Simulation summary

With PBEsol, we obtain for MnOs6Al5 (space group Cmmm) a mean density of states in a window of roughly ±0.4 eV centred on EF of 0.589 states/eV per atom. Calculations on Pb3Si13 (space group R3m, #160) (+3% uniaxial strain parallel to [0001]) with MS0 yield a mean density of states in a window of roughly ±0.4 eV centred on EF of 0.138 states/eV per atom.